Computed values

4H-SiC in P63mc, B on C's site next to Mg on Si's site, 4H polytype, charge -2, spin 1/2, on the quasi-cubic site of C and the quasi-cubic site of Si, about C3v symmetry, nucleus: Si with 4 C at 1.89 to 1.91 Å, 2.89 Å from the atom with the most spin | PBEsol on HSE06 geometries (remark: the isotropic part lacks core polarization) | ²⁹Si a_iso: -19.8 MHz | A_dip(²⁹Si) (A∥ = A_iso + 2A_dip): -0.38 MHz